Simulation summary

PBE gives CaSbO3 (Pm-3m, #221) an energy of formation of -1.8 eV/atom.
PBEsol gives the tantalum palladium germanide TaPdGe (P-62m, #189) (remark: doubtful: it includes the strain energy of another functional's geometry) an energy of formation of -0.4 eV/atom.
MS2 gives TiW2ZrSi4 (Pmm2) (remark: doubtful: it includes the strain energy of another functional's geometry) an energy of formation of -0.1 eV/atom.
PET-OMat-S (machine-learned potential) gives In2NP (P-6m2, #187) (remark: doubtful: it includes the strain energy of another functional's geometry) an energy of formation of 0.7 eV/atom.
MACE-MPA-0+D3(BJ) (machine-learned potential) predicts that the strontium lead zirconium oxide SrPbZr2O6 (P4/mmm, #123) has an energy of formation of -3.0 eV/atom.
r2SCAN gives the barium lanthanum zirconium oxide BaLaZr2O6 (Fm-3m, #225) an energy of formation of -3.5 eV/atom.
LAK gives Pt6GeSi2 (P-6) (remark: doubtful: it includes the strain energy of another functional's geometry) an energy of formation of -0.5 eV/atom.
revTPSS gives BaHfNCl (R3m, #160) (remark: doubtful: it includes the strain energy of another functional's geometry) an energy of formation of -1.3 eV/atom.
LDA predicts that the indium gallium aluminum antimonide In2GaAl3Sb6 (Cm, #8) (remark: doubtful: it includes the strain energy of another functional's geometry) has an energy of formation of -0.1 eV/atom.
PET-OMat-S (machine-learned potential) gives Na2Mg2CTe (Pmm2, #25) an energy of formation of 0.0 eV/atom.
PBE gives LiLaSn2O6 (I-42m) an energy of formation of -2.0 eV/atom.
PET-MAD-S 1.6 (machine-learned potential) predicts that the yttrium lead germanide YPb2Ge2 (P-3m1, #164) has an energy of formation of -0.3 eV/atom.
PET-OMAD-S (machine-learned potential) gives TiNb4Ru5 (P4/mmm) an energy of formation of -0.3 eV/atom.
LDA gives half-Heusler ScPtSb an energy of formation of -1.2 eV/atom.
PBEsol gives WTaRh3Al7 (P312) (remark: doubtful: it includes the strain energy of another functional's geometry) an energy of formation of -0.3 eV/atom.
PBE predicts that the cadmium indium hafnium oxide CdIn2HfO6 (P-6m2, #187) (remark: doubtful: it includes the strain energy of another functional's geometry) has an energy of formation of -1.8 eV/atom.